crystal & space group & case & theory & remark & result \\
\hline
kochkarite (PbBi4Te7) & P-3m1 & temperature: 600, bands: hse06, doping: 20 & Boltzmann transport in two models of scattering (r²SCAN's bands fitted to HSE06's, with spin-orbit coupling) & - & two-signed Seebeck coefficient at 600 K 0.0 μV/K \\
ZrGeTe & #129 & - & r²SCAN+D4, from the Fermi surface & - & mean intraband plasma frequency 3.31 eV \\
Ca$_{6}$HfO$_{8}$ & #225 & - & Boltzmann equation in the hybrid HSE06 & - & ratio of coherences' conductivity κ$_{C}$ to total lattice thermal conductivity at 600 K (Boltzmann equation, HSE06) 14.59 %; ratio of maximum to minimum directional lattice thermal conductivity at 600 K from the Boltzmann transport equation with HSE06 1.00; smallest eigenvalue of κ$_{lat}$ (HSE06, phonon BTE, T = 600 K) 3.43 W/m·K; average phonon linewidth as a percentage of frequency at 600 K from a BTE calculation at the HSE06 level 4.59 %; average lattice thermal conductivity at 600 K (HSE06) 3.43 W/m·K \\
RuCu2Ga7 & P4/mnc & - & r²SCAN, from the optical spectrum & - & conduction-electron plasma energy 3.41 eV \\
Zn$_{2}$SnSe$_{4}$ & #121 & - & DFT-r2SCAN & - & shear modulus 22 GPa; Young's modulus of elasticity 55 GPa \\
Ba3Sc2F12 & Immm & - & DFT-r2SCAN & - & density 4.13 g/cc; formation energy with respect to competing phases 83 meV atom⁻¹; E$_{coh}$ 5.65 eV per atom \\
UFeSi & #62 & - & r²SCAN, for the best-conducting or the mean polarisation & above a zero of ε1 at 0.40 eV that is too damped to count & lowest plasmon energy (best-conducting or mean polarization) 16.86 eV \\
half-Heusler NbRuSb(100) surface & - & - & DFT-r2SCAN & - & surface formation energy 2.20 J m-2 \\
Zr$_{3}$PbO & #63 & - & DFT-r2SCAN & - & atomic volume 18.7 A^3/atom \\
Li$_{2}$ZnSiS$_{4}$ & #82 & - & r²SCAN+rVV10 & - & net spin moment 0.00 Bohr magnetons per atom \\
Th2Rh6Be & Fm-3m & - & DFT-r2SCAN & - & net spin moment 0.00 Bohr magnetons per atom \\
Ba$_{3}$Si$_{2}$B$_{6}$O$_{16}$ & #2 & - & TASK & - & calculated energy gap 7.90 eV \\
CuMnO$_{2}$ & #12 & - & PBEsol, on the structure from r²SCAN, of the electrons alone, at long wavelengths & - & n (PBEsol) 3.313; PBEsol birefringence 0.505 \\
La$_{3}$SnTe$_{2}$ & #15 & - & r²SCAN+rVV10 & - & atomic volume 34.5 A^3/atom \\
Mg2Pd3In3 & P63/mcm & - & DFT-r2SCAN & - & a* minus b* in the CIE L*a*b* colour space -2.4 \\
Ra$_{5}$Ta$_{4}$O$_{15}$ & #164 & - & DFT-r2SCAN & - & κ$_{L}$ along a at 300 K (BTE, r2SCAN) 3.08 W/m·K; b-axis κ$_{l}$ at T = 300 K obtained by solving the BTE with the r²SCAN functional 3.08 W/m·K; lattice thermal conductivity along the c axis at 300 K (BTE, r2SCAN) 2.22 W/m·K; r2SCAN BTE mean free path Λ$_{50}$ at 50% thermal conductivity accumulation at 300 K 27.2 nm; directionally averaged lattice thermal conductivity κ$_{l}$ at 300 K for a monoisotopic composition (Peierls–Boltzmann equation, r2SCAN) 2.80 W/m·K; 4-phonon to total scattering rate ratio for heat-carrying modes (phonon BTE, r2SCAN, 300 K) 7.5 % \\